Calculated properties

Within rev-vdW-DF2//r²SCAN+rVV10, the etch step (*Si)2SiBr2 + Br(g) → (*Si)SiBr3 + *Si• (Br• breaking the Si-Si back bond; once the site has reacted with 1 HBr) on Si(111), with one H on each top Si atom (1.15 nm² cell) (remark: not checked against measurements; without the halogen atom's spin-orbit coupling) is found to have an adsorption energy before reaction (negative if bound) of -0.57 eV.

Within HSE06-D3(BJ)//r²SCAN+rVV10 with a ωB97M-V cluster correction, the etch step (*O)3Si(OH) + HCl(g) → (*O)3SiCl + H2O(g) (HCl replacing OH) on α-quartz SiO2(10-10) with 7.6 vicinal silanols per nm² (1.31 nm² surface cell) (remark: not checked against measurements) is found to have a reactant adsorption energy (negative if bound) of -0.41 eV, an E$_{rxn}$ (non-interacting products minus non-interacting reactants) of 0.59 eV, a ΔE$_{rxn}$ from isolated reactants to adsorbed products (before desorption) of -0.03 eV and a desorption energy E$_{des}$ of the volatile product of 0.62 eV.

Within r²SCAN+rVV10, the reaction SiH2Cl2(g) → SiH2Cl* + Cl* (dissociative adsorption; SiH2Cl goes to the Ge atom and Cl to the Si atom) at two neighbouring rebonded atoms at a step's foot (bare Si and bare Ge) on H-covered Si(001)-(2×1) with rebonded SB step edges, apart from the reacting sites (4.73 nm² surface cell) (remark: not checked against measurements) is found to have an adsorption energy before reaction (negative if bound) of -0.44 eV and an E$_{rxn}$ (product vs. separated reactants) of -2.34 eV.